Simulation summary

1. Al2Co2TiW (space group C2221): EAM (force field) Voigt–Reuss–Hill shear modulus 49.28 GPa, VRH Young's modulus 132.7 GPa, max. Γ phonon freq. (computed cell) 449.9 cm⁻¹, energy relative to the Imm2 ordering -12.14 meV per atom
2. RuSb4 (space group P21/c): PET-MAD-S 1.6 (machine-learned potential) Voigt–Reuss–Hill shear modulus 46.00 GPa, VRH Young's modulus 117.2 GPa, Poisson's ratio (Voigt–Reuss–Hill average) 0.274, polycrystalline longitudinal sound velocity 4.373 km s⁻¹, shear sound speed (polycrystalline) 2.439 km s⁻¹, θD from elastic constants 275.6 K
3. Al5N2P3 (space group Imm2): MACE-MPA-0 (machine-learned potential) Voigt–Reuss–Hill shear modulus 48.74 GPa, VRH Young's modulus 126.8 GPa
4. CoFe2Ni (space group P4/mmm): EAM (force field) (remark: doubtful: it relaxed to a cell whose proportions differ from the given one's by over 8%) Voigt–Reuss–Hill shear modulus 54.44 GPa, VRH Young's modulus 146.2 GPa, elastic stiffness coefficient c11 177.0 GPa, elastic stiffness coefficient c12 145.3 GPa, elastic stiffness coefficient c13 144.6 GPa, elastic stiffness coefficient c33 175.8 GPa
5. SiSn (space group P63mc): r2SCAN Voigt–Reuss–Hill shear modulus 42.37 GPa, VRH Young's modulus 104.0 GPa, energy difference ΔE with respect to the P3m1 phase 12.39 meV per atom, Poisson's ratio (Voigt–Reuss–Hill average) 0.227, empirically predicted hardness HV 6.397 GPa
6. AlNb4VN6 (space group P3m1): MACE-MPA-0 (machine-learned potential) Voigt–Reuss–Hill shear modulus 96.17 GPa, VRH Young's modulus 258.7 GPa, elastic stiffness coefficient c11 394.7 GPa, elastic stiffness coefficient c12 200.6 GPa, elastic stiffness coefficient c13 237.2 GPa, elastic stiffness coefficient c33 361.8 GPa
7. Ag2CuSn (space group Pmm2): PET-MAD-S 1.6 (machine-learned potential) Voigt–Reuss–Hill shear modulus 23.49 GPa, VRH Young's modulus 64.88 GPa
8. SnSi11 (space group R3), on the lattice of GeSi11: LDA Voigt–Reuss–Hill shear modulus 57.83 GPa, VRH Young's modulus 146.6 GPa, elastic stiffness coefficient c11 192.9 GPa, elastic stiffness coefficient c12 66.47 GPa, elastic stiffness coefficient c13 50.81 GPa
9. BeHg2STe2 (space group Imm2): PBEsol (remark: doubtful) Voigt–Reuss–Hill shear modulus 15.07 GPa, VRH Young's modulus 41.29 GPa, Poisson's ratio (Voigt–Reuss–Hill average) 0.370, polycrystalline longitudinal sound velocity 3.187 km s⁻¹, shear sound speed (polycrystalline) 1.447 km s⁻¹, θD from elastic constants 162.2 K
10. PbSnSTe (space group R3m): PET-OMAD-S (machine-learned potential) Voigt–Reuss–Hill shear modulus 22.89 GPa, VRH Young's modulus 58.98 GPa, elastic stiffness coefficient c11 75.54 GPa, elastic stiffness coefficient c12 27.03 GPa, elastic stiffness coefficient c13 38.24 GPa, elastic stiffness coefficient c33 60.54 GPa
11. SiO2 (space group I4/mcm): optB88-vdW Voigt–Reuss–Hill shear modulus 28.54 GPa, VRH Young's modulus 74.50 GPa; vs experiment: SiO2 (amorphous, fused quartz): Young's modulus 70 GPa; SiO2 (amorphous, silica glass): shear modulus 31.2 GPa
12. Si4Ti3V (space group Pmmm): PET-OMat-S (machine-learned potential) Voigt–Reuss–Hill shear modulus 45.28 GPa, VRH Young's modulus 122.6 GPa
13. Y6InGaN8 (space group C2/m): SevenNet-l3i5 (machine-learned potential) Voigt–Reuss–Hill shear modulus 78.81 GPa, VRH Young's modulus 204.9 GPa, Poisson's ratio (Voigt–Reuss–Hill average) 0.300, polycrystalline longitudinal sound velocity 6.695 km s⁻¹, shear sound speed (polycrystalline) 3.576 km s⁻¹, θD from elastic constants 493.7 K
14. Hg3Se2Te4Zn3 (space group P3m1): PBEsol (remark: doubtful) Voigt–Reuss–Hill shear modulus 14.77 GPa, VRH Young's modulus 40.11 GPa, elastic stiffness coefficient c11 65.02 GPa, elastic stiffness coefficient c12 38.78 GPa, elastic stiffness coefficient c13 32.74 GPa, elastic stiffness coefficient c33 87.76 GPa
15. SnSiC2 (space group P3m1), P3m1 order with 38% unlike pairs: PET-OMat-S (machine-learned potential) Voigt–Reuss–Hill shear modulus 118.0 GPa, VRH Young's modulus 283.0 GPa, max. Γ phonon freq. (computed cell) 858.6 cm⁻¹, energy relative to the P63mc ordering 7.525 meV per atom
16. Nb3Ta3Al2 (space group Pmm2): PET-MAD-S 1.6 (machine-learned potential) Voigt–Reuss–Hill shear modulus 59.79 GPa, VRH Young's modulus 158.2 GPa, Poisson's ratio (Voigt–Reuss–Hill average) 0.323, polycrystalline longitudinal sound velocity 4.689 km s⁻¹, shear sound speed (polycrystalline) 2.397 km s⁻¹, θD from elastic constants 308.1 K
17. zinc-blende MgO: PET-OMat-S (machine-learned potential) Voigt–Reuss–Hill shear modulus 52.63 GPa, VRH Young's modulus 136.7 GPa, elastic stiffness coefficient c11 150.4 GPa, elastic stiffness coefficient c12 95.02 GPa, elastic stiffness coefficient c44 80.80 GPa, Poisson's ratio (Voigt–Reuss–Hill average) 0.299; vs experiment: MgO (Fm-3m): Young's modulus 310 GPa (ceramic, 298 K); MgO (cubic, Fm-3m): shear modulus 130.3 GPa; MgO (rock salt, Fm-3m): Poisson's ratio 0.183 (300 K, Hill average from single-crystal constants, ultrasonic pulse)
18. AlN2Sc (space group P4/mmm): PBE Voigt–Reuss–Hill shear modulus 168.4 GPa, VRH Young's modulus 400.1 GPa, elastic stiffness coefficient c11 465.4 GPa, elastic stiffness coefficient c12 49.88 GPa, elastic stiffness coefficient c13 130.0 GPa
19. Al6GaP7 (space group R3m): GFN1-xTB (tight binding) Voigt–Reuss–Hill shear modulus 37.96 GPa, VRH Young's modulus 96.08 GPa, elastic stiffness coefficient c11 126.0 GPa, elastic stiffness coefficient c12 43.35 GPa, elastic stiffness coefficient c13 35.34 GPa, elastic stiffness coefficient c33 134.8 GPa
20. CdHgSSe (space group P3m1): PET-OMat-S (machine-learned potential) Voigt–Reuss–Hill shear modulus 15.58 GPa, VRH Young's modulus 42.05 GPa, elastic stiffness coefficient c11 67.71 GPa, elastic stiffness coefficient c12 38.49 GPa, elastic stiffness coefficient c13 31.67 GPa, elastic stiffness coefficient c33 78.91 GPa
21. As2O6Pb (space group P-31m), in the unit cell of HgAs2O6: PBEsol Voigt–Reuss–Hill shear modulus 70.19 GPa, VRH Young's modulus 186.2 GPa, elastic stiffness coefficient c11 356.4 GPa, elastic stiffness coefficient c12 173.0 GPa, elastic stiffness coefficient c13 126.6 GPa
22. Ni6Si6Zr (space group P6/mmm): MACE-MPA-0 (machine-learned potential) Voigt–Reuss–Hill shear modulus 107.5 GPa, VRH Young's modulus 269.5 GPa, elastic stiffness coefficient c11 293.7 GPa, elastic stiffness coefficient c12 105.2 GPa, elastic stiffness coefficient c13 88.34 GPa, elastic stiffness coefficient c33 535.5 GPa
23. Dy2CF2 (space group P-3m1): SevenNet-l3i5 (machine-learned potential) Voigt–Reuss–Hill shear modulus 49.57 GPa, VRH Young's modulus 129.3 GPa, elastic stiffness coefficient c11 199.8 GPa, elastic stiffness coefficient c12 91.27 GPa, elastic stiffness coefficient c13 75.19 GPa, elastic stiffness coefficient c33 133.1 GPa
24. FeMn2Sb (space group F-43m): MACE-MPA-0 (machine-learned potential) Voigt–Reuss–Hill shear modulus 57.58 GPa, VRH Young's modulus 149.1 GPa, elastic stiffness coefficient c11 151.6 GPa, elastic stiffness coefficient c12 105.8 GPa, elastic stiffness coefficient c44 104.8 GPa, Poisson's ratio (Voigt–Reuss–Hill average) 0.295
25. LuNaSSe (space group I41md): PET-MAD-S 1.6 (machine-learned potential) Voigt–Reuss–Hill shear modulus 39.18 GPa, VRH Young's modulus 94.59 GPa, elastic stiffness coefficient c11 144.4 GPa, elastic stiffness coefficient c12 22.48 GPa, elastic stiffness coefficient c13 19.74 GPa, elastic stiffness coefficient c33 85.86 GPa
26. GeNi3PtSi3 (space group Pm): PET-OMat-S (machine-learned potential) Voigt–Reuss–Hill shear modulus 60.00 GPa, VRH Young's modulus 159.7 GPa
27. NiSiV (space group F-43m): SevenNet-l3i5 (machine-learned potential) Voigt–Reuss–Hill shear modulus 50.52 GPa, VRH Young's modulus 142.5 GPa, elastic stiffness coefficient c11 318.3 GPa, elastic stiffness coefficient c12 239.0 GPa, elastic stiffness coefficient c44 59.43 GPa, Poisson's ratio (Voigt–Reuss–Hill average) 0.410
28. RuSiW (space group P-62m): PET-OMat-S (machine-learned potential) Voigt–Reuss–Hill shear modulus 114.1 GPa, VRH Young's modulus 298.2 GPa, elastic stiffness coefficient c11 441.0 GPa, elastic stiffness coefficient c12 174.9 GPa, elastic stiffness coefficient c13 181.6 GPa, elastic stiffness coefficient c33 371.7 GPa
29. HfN2Nb (space group P-6m2): SevenNet-0 (machine-learned potential) Voigt–Reuss–Hill shear modulus 95.69 GPa, VRH Young's modulus 258.8 GPa, elastic stiffness coefficient c11 368.4 GPa, elastic stiffness coefficient c12 231.2 GPa, elastic stiffness coefficient c13 231.3 GPa, elastic stiffness coefficient c33 540.9 GPa
30. ZrMoN2 (space group P4/mmm), on the lattice of ZrHfN2: MACE-MPA-0 (machine-learned potential) Voigt–Reuss–Hill shear modulus 82.61 GPa, VRH Young's modulus 217.6 GPa, elastic stiffness coefficient c11 293.5 GPa, elastic stiffness coefficient c12 187.9 GPa, elastic stiffness coefficient c13 103.5 GPa, elastic stiffness coefficient c33 410.1 GPa
31. AsIZn2 (space group R3m): WC Voigt–Reuss–Hill shear modulus 15.58 GPa, VRH Young's modulus 40.69 GPa, elastic stiffness coefficient c11 82.65 GPa, elastic stiffness coefficient c12 35.52 GPa, elastic stiffness coefficient c13 12.60 GPa
32. Al2As3Ga (space group I-4m2): PBEsol Voigt–Reuss–Hill shear modulus 40.49 GPa, VRH Young's modulus 102.1 GPa, Poisson's ratio (Voigt–Reuss–Hill average) 0.261, empirically predicted hardness HV 6.114 GPa, polycrystalline longitudinal sound velocity 5.449 km s⁻¹